SiH2I2 adsorbed on bare AlN(10-10), coverage 1.08 per nm², reacted: split into SiH2I (on Al and N) and I (on Al), 1 I-Si bond opened by rev-vdW-DF2//r2SCAN+rVV10 (remark: not checked against measurements; other products may be lower) → reactive adsorption energy from the gas (negative if exothermic) -3.61 eV
V (Im-3m), cleavage fracture on (100) planes, fracture between adjacent planes of atoms initially 1.49 Å apart by r²SCAN (remark: r2SCAN probably overstates the clean faces' magnetism) → cohesive stress at a rigid separation of 0.15 Å 13.8 GPa, cohesive stress at a rigid separation of 0.3 Å 23.4 GPa, cohesive stress at a rigid separation of 0.45 Å 26.3 GPa, cohesive stress at a rigid separation of 0.6 Å 25.5 GPa, cohesive stress at a rigid separation of 0.8 Å 26.4 GPa, cohesive stress at a rigid separation of 0.84 Å 26.3 GPa
monoclinic ZrO2, Pd_Zr, charge +1, spin 1/2, about C1 symmetry, nucleus: Zr with 7 O at 2.03 to 2.39 Å, 2.39 Å from the atom with the most spin by HSE06 (remark: hardly checked against measurements for such a metal; a lower, rearranged state exists; the isotropic part is numerically unsure by about 3 MHz; the isotropic part lacks core polarization) → a_iso(⁹¹Zr) 7.16 MHz
α-cristobalite SiO2(101) with 4.9 single silanols per nm², reaction O-SiH2(NEt2)* + OH → O-SiH2(NEtCHMe)* + H2O (hydrogen abstraction by a radical; following O-H* + SiH2(NEt2)2 → O-SiH2(NEt2)* + HNEt2; the grafted Si is bonded to one O of the surface), 1.63 nm² cell by HSE06-D3(BJ)//r2SCAN+rVV10 → calculated energy gap of the unreacted thin slab including surface states 6.03 eV, energy of the slab's highest occupied state with respect to vacuum prior to reaction -6.91 eV, lowest unoccupied energy level of the starting slab with respect to vacuum -0.88 eV, calculated E_gap (thin slab, incl. surface states, after reaction, any gas product removed) 3.10 eV, energy of the slab's highest occupied state with respect to vacuum after reaction and desorption of any gaseous byproduct -4.31 eV, energy of the slab's lowest unoccupied state relative to the vacuum level after reaction and removal of any gas-phase product -1.22 eV
m-HfO2, Nb_Hf–V_O, charge 0, spin 1/2, on the O site with 4 Hf at a mean 2.20 Å, about C1 symmetry, nucleus: Hf with 7 O at 2.04 to 2.24 Å, 3.56 Å from the atom with the most spin by DD-PBE0 on HSE06 geometries (remark: hardly checked against measurements for such a metal; the isotropic part lacks core polarization) → isotropic hyperfine coupling constant of ¹⁷⁷Hf 9.29 MHz, ¹⁷⁷Hf anisotropic hyperfine parameter b (A∥ = a + 2b) 0.38 MHz
hydroxylated (0001) surface of wurtzite ZnO with 5.6 bridging OH groups per nm², reacted AlCl3 (split into AlCl2 (on O and Zn) and Cl (on Zn)), adsorbate coverage of 0.92 per nm² by r2SCAN on r2SCAN+rVV10 geometries (remark: the slab has an unscreened polarization field; other products may be lower) → adsorbate-induced vacuum level shift relative to the adsorbate-free surface 2.20 eV
the reaction Ru(EtCp)2(g) + Al(C2H5)3(g) → RuAl(s) + 7/2 CH3CCH(g) + 19/4 C2H4(g) by r2SCAN+rVV10//rev-vdW-DF2 (remark: this method missed its lab check, putting depositions too far uphill) → ZPE-uncorrected reaction energy (electronic energies only) 8.88 eV, ΔG_rxn (200 °C, each gas at 1 bar) 3.35 eV, ΔG_rxn (300 °C, each gas at 1 bar) 2.31 eV, ΔG_rxn (400 °C, each gas at 1 bar) 1.29 eV
4H-SiC (P63mc), Mg on Si's site next to Mg on Si's site, 4H polytype, charge -1, spin 3/2, on the hexagonal site of Si and the quasi-cubic site of Si, about C1 symmetry, nucleus: Mg with 4 C at 2.05 to 2.17 Å, part of the defect, 2.07 Å from the atom with the most spin by HSE06 (remark: the sign means little, as η is near 1) → ²⁵Mg nuclear quadrupole coupling constant 13.3 MHz, asymmetry parameter η 0.95
diamond-cubic Ge (Fd-3m), vacancy of Ge next to interstitial F, in its lowest form at each charge by HSE06 (remark: a charge isn't stable at this strain) → formation energy relative to the unstrained crystal at +2% biaxial strain in the (001) plane, most stable orientation, defect charge +1, Fermi energy at the valence band edge 60 meV
GaAs, Mo_Ga, net magnetization 2 μB (q = +1), 1 μB (q = 0) by r²SCAN (remark: the spin is unsure; such values missed their lab check) → Franck–Condon energy E_FC in final charge state +1, from the ground-state geometry of initial charge state 0 0.07 eV, Huang–Rhys factor in charge state +1, starting from the geometry of charge state 0 3.1, accepting-mode phonon energy ħΩ for charge state +1, along the +1/0 configuration coordinate 19 meV, Franck–Condon energy E_FC in final charge state 0, from the ground-state geometry of initial charge state +1 0.07 eV, Huang–Rhys factor in charge state 0, starting from the geometry of charge state +1 3.1, accepting-mode phonon energy ħΩ for charge state 0, along the +1/0 configuration coordinate 20 meV
a single N adatom on bare InP(110) by PBEsol (remark: not checked against measurements; the adatom is metastable, as it's lower once it enters or rearranges the surface) → adsorption energy relative to the free atom (negative = bound) -3.629 eV
Al2O3 on GaN(0001), Ga atom (bonded to 1 H at 1.65 Å and 3 N at 1.93 to 1.95 Å; bonded to the added H; 0.9 Å into the GaN from the interface at the Ga face (0001) of GaN) at an O vacancy with added H (charge +1; 0.7 Å into the amorphous Al2O3 from the interface at the Ga face (0001) of GaN) in a stack by PBEsol ΔSCF on HSE06 geometries (remark: atoms' shifts narrowly missed their lab check; one small model of the interface; the glass has partly ordered) → Ga 2p BE shift vs. the same atom without the defect 0.39 eV, Ga 2p ΔBE, initial-state part (with defect minus without, same atom) 0.67 eV, final-state contribution to the Ga 2p core-level shift relative to the same atom without the defect -0.28 eV
oxygen vacancy (V_O) in the vicinity of the β-Ga2O3(-201)/amorphous Al2O3 interface, in the amorphous Al2O3, 3.1 Å away from interface 1 by TASK (remark: one site in one model; a lower structure may be missing; the same calculation in HSE06 missed its lab check) → (+2/0) defect level above E_V of β-Ga2O3 4.21 eV
an O vacancy near the interface of amorphous Al2O3 on amorphous SiO2, 0.9 Å into the amorphous SiO2 from interface 1, total charge 0, reaction: Si-Si + a free H atom → Si• + H-Si, or a bridge of H by HSE06 (remark: one path at one site in one model; not checked against measurements) → saddle-point energy relative to the neutral site and a free H atom 0.10 eV, final-state energy relative to the neutral site and a free H atom -0.26 eV
substitutional Sb at the Ti site 5.1 Å below the Si/Ti-terminated Ti5Si3(0001) surface by r2SCAN+rVV10 on rescaled rev-vdW-DF2 geometries (remark: the same calculation in rev-vdW-DF2 missed its lab check on pure metals; the slab may have a lower magnetic state) → substitutional incorporation energy (Sb source: gaseous SbH3 minus 3/2 H2, Ti sink: crystalline Ti) 1.41 eV
W-decorated Σ9 (114)[1-10] symmetric tilt grain boundary in fcc Ir, sitting substitutionally on Ir positions, solute excess counted as 3.19 solute atoms per nm² by r²SCAN (remark: a lower structure may exist) → minimum W–Ir separation 2.65 Å, shortest W–W interatomic distance 2.72 Å, net atomic charge of the W solute from Bader analysis 1.16 e, dilation normal to the GB plane relative to the clean GB 0.01 Å
reaction Ti(N(CH3)2)2Cl2* → Ti(CH3NCH2)(N(CH3)2)Cl2* + H* on Si-terminated C54-TiSi2(111) precovered with 7.3 CH3 per nm², periodic surface cell of 1.36 square nanometres by rev-vdW-DF2 (remark: the layer has a lower arrangement that the search missed; the surface itself rearranges; counts from the reactant's rearranged layer; may include a further rebuilding of the surface) → breaking C-H bond distance at the TS 1.71 Å, abs(ν_imag) at the TS, rigid slab 966 cm^-1, q_Bader(ads) at the TS -0.38 e, ZPE correction to the forward barrier -0.18 eV
Zn-Ge co-doped wurtzite GaN with 25% Zn and 25% Ge on the cation sites, σ = 0, single SQS configuration, Ga24Zn12Ge12N48 by r2SCAN+rVV10 (remark: not checked against measurements) → cell length a 3.182 Å, lattice parameter c 5.185 Å
ordered Hf0.5Zr0.5O2 (P21), Pd_i, alloy with an ordered atomic arrangement by r2SCAN with HSE06 band edges (remark: a lower state may be missing; less sure for a partly filled d or f shell; an unsure finite-size correction; a charge may not be stable; the host's gap may be too narrow) → (+4/+3) thermodynamic transition level above the valence band edge 1.21 eV, (+4/+3) thermodynamic transition level below the conduction band edge 4.49 eV
amorphous Ga-Zn-O with Ga:Zn = 1:5, Zn atom (neighbours O at 1.90, 2.01 and 2.17 Å; H at 1.63 Å; nearest metal Zn at 2.62 Å; 1.63 Å from the defect) at an O vacancy holding two H (charge 0; as two H on metals; the missing O was bonded to 1 Ga and 3 Zn; nearest metals Ga at 1.6 Å, Zn at 2.1 Å, Zn at 2.2 Å, Zn at 3.0 Å and Zn at 3.5 Å) by LAK ΔSCF on r2SCAN geometries (remark: not checked against measurements; a learned potential made the glass; includes a lasting rearrangement of the glass) → Zn 2p core-level shift (CLS) from the mean Zn binding energy in the pristine film -0.12 eV
Mo (bcc) sigma-5 (210)[001] symmetric tilt boundary containing Br, solute coverage of one atom per 0.89 nm² by PBEsol (remark: the same calculation in r2SCAN missed its lab check) → minimum segregation energy over all sites, relative to a substitutional site in bulk Mo (negative if bound) -1.69 eV
adsorbate-free Rh(111), band of the in-plane vibration of H bonded to three Rh (the higher in wavenumber of 2 such; 5 modes per cell) at the reacting site before the step SiH3* → SiH2* + H* (earlier: SiH4 dissociates at its bond to H), slab model with a cell area of 1.0 nm² by PBEsol (remark: not checked against measurements; two H had left the Si atom beforehand, which the equation doesn't show) → I_IR per cell (E ⊥ surface) 1.2 km/mol
amorphous phase of In-Ga-Zn-O with 2:1:2 cation stoichiometry, O atom (bonded to 2 In and 1 Zn; 3.13 Å from the defect) at an O vacancy (charge 0; the missing O was bonded to 3 In and 1 Zn; nearest metals In at 1.7 Å, Zn at 1.8 Å, In at 2.1 Å, In at 2.6 Å and Zn at 3.5 Å) by LAK on r2SCAN geometries (remark: such values missed their lab check; a learned potential made the glass) → ¹⁷O quadrupole coupling constant (C_Q) 2.82 MHz
bare Ag(111) following hydrogen adsorption, 1.2 × 10¹⁴ cm⁻² H added, removal of one surface atom as AgH(g), in-plane supercell area: 0.86 nm2 by rev-vdW-DF2//r2SCAN+rVV10 (remark: not checked against measurements; an upper bound) → ΔE_rem (minimum over sites found, any ligands supplied by the surface) 3.05 eV
vitreous MgAl2O4, one H2O molecule by rev-vdW-DF2 on r2SCAN+rVV10 geometries (remark: not checked against measurements; a learned potential made the glass; for the intact gas, which may also react with the glass; may be too low, as a cell with no path isn't counted; in some cells the gas reacts beyond the saddle) → 2-cell median of the bottleneck energy on the easiest permeation path through the glass, relative to the permeant in vacuum 2.56 eV, activation energy for diffusion, from the most stable site to the top of the easiest path through the glass (median of 2 cells) 2.74 eV
sapphire (Al2O3), C_Al–Si_Al, charge +1, spin 1/2, about C3 symmetry, nucleus: Al with 6 O at 1.84 to 1.97 Å, 2.84 Å from the atom with the most spin, mean of 3 alike by DD-PBE0 on HSE06 geometries (remark: the isotropic part lacks core polarization) → ²⁷Al Fermi contact coupling A_iso 2.41 MHz, b(²⁷Al) = (A_∥ − A_iso)/2 0.96 MHz
HfSiO4 (I41/amd), Sn on Hf's site, charge +1, spin 1/2, about C1 symmetry, nucleus: O with 1 Si at 1.60 Å and 2 Hf at 2.11 to 2.26 Å, 2.63 Å from the atom with the most spin by HSE06 → oxygen-17 hyperfine interaction tensor eigenvalue closest to zero 3.36 MHz, intermediate-magnitude principal value of the ¹⁷O hyperfine tensor 3.49 MHz, largest-magnitude principal value of the ¹⁷O hyperfine tensor -9.56 MHz, core-polarisation term of the isotropic ¹⁷O HFCC 3.41 MHz
hexagonal BN, Si_B–V_B, at the measured lattice, charge -1, spin 1/2, about C1 symmetry, nucleus: B with 3 N at 1.39 to 1.47 Å, 3.89 Å from the atom with the most spin by HSE06 (remark: in a test radical the isotropic part was over 25% off the all-electron value) → A(¹¹B) principal value (smallest in magnitude) 7.89 MHz, boron-11 HFC principal value (second largest in magnitude) 9.46 MHz, ¹¹B hyperfine tensor eigenvalue of largest magnitude 19.5 MHz, part of the ¹¹B hyperfine constant a_iso due to core-electron spin polarization -0.34 MHz
MoP (P-6m2), Nb diffusing by the vacancy mechanism, on the Mo sublattice, in a pair with one Mo vacancy by PBEsol on r2SCAN geometries (remark: the same calculation in r2SCAN missed its lab check; a structure wasn't relaxed in its final electronic state) → Q at fixed vacancy concentration 4.19 eV
Zr–O bond cleavage in Zr(OH)2F-OZr(OH)3 (a cluster model of ZrO2) by H3PO4 in aqueous solution, 1 M etchant, 3 more waters treated explicitly, bond from the metal to the incoming group forms first by r2SCAN-D4/SMD//B3LYP-D4 (remark: this method missed its lab check; includes the metal's uptake of water; the metal may hold too few waters; forms with a further bridge, which can be much lower, were left out) → G(reactant complex) − G(separated reactants) at 25 °C -92.6 kJ mol⁻¹, G_rel of the 1st TS (forming Zr–O bond, 25 °C, zero at separated reactants) -92.4 kJ mol⁻¹, free energy of intermediate 1 (bond not yet cleaved, new ligand other than water bound to the metal) at 25 °C with respect to the separated reactants -126.6 kJ mol⁻¹, ΔG(separated reactants → TS2) at 25 °C (H transfer) -115.0 kJ mol⁻¹, Gibbs free energy change at 25 °C from the separated reactants to the second intermediate, with the bond intact and a new non-water ligand on the metal center -116.2 kJ mol⁻¹, relative Gibbs energy of TS3 (Zr-O scission, 25 °C, separated reactants = 0) -88.2 kJ mol⁻¹
MgO, Li_Mg–N_O, global-minimum configuration found for each charge state by DD-r2SCAN (remark: the supercell may bias an open shell's anisotropy; not checked against measurements) → minimum principal component of the elastic dipole tensor for q = 0 (positive = expansive) 0.1 eV, second-largest principal component of the elastic dipole tensor for charge state 0 (positive if the defect expands the lattice) 2.6 eV, maximum eigenvalue of the elastic dipole tensor P_ij for q = 0 (positive = expansive) 6.9 eV
amorphous phase of In-Ga-Zn-O with 4:1:1 cation stoichiometry, In atom (bonded to 5 O; 3.82 Å from the defect) at an O vacancy holding one H (charge +1; as H on metal; the missing O was bonded to 4 In; nearest metals In at 2.1 Å, In at 2.2 Å, In at 2.3 Å, In at 2.8 Å and In at 3.8 Å) by r²SCAN (remark: such values missed their lab check, which had only other elements; a learned potential made the glass) → C_Q (e²qQ/h) of ¹¹⁵In 269 MHz, electric field gradient asymmetry parameter 0.11